We ran B3LYP on trigonal ordered In0.5Ga0.5S0.25Se0.75 [P3m1, no. 156] and found that its calculated largest Eg near the Fermi energy is 1.697 eV and its calculated energy gap between occupied and unoccupied states is 1.697 eV. We ran r²SCAN on a neutral native O interstitial (O_i) in cubic Ca6HfO8 [Fm-3m, no. 225] (30-atom simulation cell) and found that its calculated largest Eg near the Fermi energy is 4.203 eV and its calculated energy gap between occupied and unoccupied states is 4.203 eV. We ran HSE06@PBE on a neutral O vacancy (3-fold site) in Na2NbSbO6 [R3] (40-atom cell) and found that its calculated largest Eg near the Fermi energy is 3.107 eV and its calculated energy gap between occupied and unoccupied states is 3.107 eV. When neutral O in an interstitial position (O_i) in cubic zinc thioaluminate (ZnAl2S4) [Fd-3m, no. 227] (28-atom simulation cell) is calculated with PBE0@PBE, the calculated largest Eg near the Fermi energy is 3.616 eV and the calculated energy gap between occupied and unoccupied states is 3.616 eV. In the lab, undoped ZnAl2S4 (spinel, Fd-3m) shows a band gap of 3.42 eV.